DFT results

At the transition-state theory on ωB97M(2)//PBE0-D3(BJ) level, the gas-phase reaction TaCl4(NHMe) → TaHCl4 + HN=CH2 (remark: not checked against measurements; the saddle lies below the separated products) shows a log10 of the high-pressure-limit rate constant in s⁻¹ at 400 °C of -1.5.
According to transition-state theory on ωB97M(2)//PBE0-D3(BJ), the gas-phase reaction AlMe2Et → AlHMe2 + C2H4 (remark: not checked against measurements) has a log10 of the high-pressure-limit rate constant in s⁻¹ at 300 °C of -0.5 and a log10 of the high-pressure-limit rate constant in s⁻¹ at 400 °C of 1.5.